Calculated properties

HSE06 predicts that UCa3O6 (R-3) has a calculated band-gap energy of 4.24 eV. r2SCAN+rVV10 gives fcc Ir (NM calculation) a D_calc of 22.67 g/cm3, a cohesive energy of 7.60 eV per atom and a density of states at the Fermi energy of 0.859 per eV per atom. When Ir (Fm-3m) is measured, the density is 22.5 g/cm³ (given as specific gravity). When Ir (fcc, Fm-3m) is measured, the cohesive energy is 6.94 eV per atom. r2SCAN+rVV10 gives TcCu2Cl6 (R-3) an E_f of -0.89 eV per atom. PBEsol gives IrB (P-6m2) a volume of 10.6 Å³/atom. r2SCAN+rVV10 predicts that CuPdSr2 (P6_3/mmc) has a D_calc of 4.52 g/cm3, a decomposition energy (negative if stable) of 23 meV/atom, a cohesive energy of 3.43 eV per atom and a density of states at the Fermi energy of 0.65 per eV per atom. r2SCAN, from the Fermi surface gives NdCo9Si4 (I4/mcm) an average unscreened plasma frequency of 2.29 eV. r2SCAN predicts that a Ti2CBi(0001) slab (P6_3/mmc) has a γ_surf of 0.76 J m-2. r2SCAN gives an AlRhTh(10-10) slab (P-62m) a γ_surf of 1.54 J m-2. r2SCAN+rVV10, for its lowest face predicts that NbCuTe2 (P2_1/m) has an E_surf of 0.40 J m-2 and an electron work function of 4.62 eV. derived from a search for surface states (r2SCAN) predicts that IrSbS (Pca2_1) has a fraction of the bulk semilocal band gap retained at the surface of 66 %. HSE06+D3 gives LiKTe (P4/nmm) a magnetization M of 0.00 μ_B/atom. HSE06 gives WMnO4 (P2/c) a calculated min. direct gap of 3.18 eV. r2SCAN+rVV10 predicts that Cu3Ni2La3 (Cmcm) has a bulk modulus K of 69 GPa. r2SCAN predicts that β-Mo2ZrO8 has a stabilization energy due to electron self-trapping of 0.58 eV and an energy of the self-trapped electron level below the conduction band edge of 1.53 eV. G₀W₀@r2SCAN predicts that Al2MgSiN4 (I-42m) has a smallest direct bandgap in single-shot GW (G₀W₀) with spin–orbit effects of 5.52 eV and a calculated energy difference between the lowest direct and fundamental quasiparticle gaps (G₀W₀ including spin–orbit coupling) of 0.23 eV. r2SCAN gives a ZnMo24W7(331) slab (Fm-3m) a γ_surf of 3.26 J m-2. the study of doping limits (r2SCAN, against HSE06's band edges) predicts that Mg2SrAs2 (P-3m1) has an n-type doping limit (E_CBM − E_F) of -0.38 eV, a p-type pinning level E_pin − E_VBM of -0.24 eV and a doping limit (lesser of n-type and p-type) of -0.38 eV. r2SCAN+rVV10 predicts that a HgMg2Te3(010) slab (Cc) has an EA (semi-local DFT) of 4.15 eV and a depth of the valence band maximum below the vacuum level in semilocal DFT of 5.87 eV. r2SCAN gives AgCu4Sm (F-43m) a shear modulus of 40 GPa and a Young's modulus E of 107 GPa. r2SCAN+rVV10 gives a L12 Al3Sc(110) slab a γ_surf of 1.73 J m-2. r2SCAN gives a RuV2Ti2(103) slab (I4/mmm) a WF of 3.94 eV. HSE06 gives SiTeS (C2/m) a calculated band-gap energy of 1.87 eV. r2SCAN predicts that Sn3AuSr (I4mm) has a D_calc of 7.66 g/cm3, a decomposition energy (negative if stable) of 46 meV/atom, a cohesive energy of 3.44 eV per atom and a density of states at the Fermi energy of 0.27 per eV per atom. r2SCAN+rVV10 gives InAsTe (Pnma) (elements: metals) a formation energy E_f of the most favorable swap defect between two different elements of 0.59 eV.